Calculated properties

We ran DFT (PBE) on Cs2Zn2Cl3Br3 (No. 187) ((10-10)-plane biaxial strain: +1.2%) and found that its average volume per atom is 33 A^3/atom.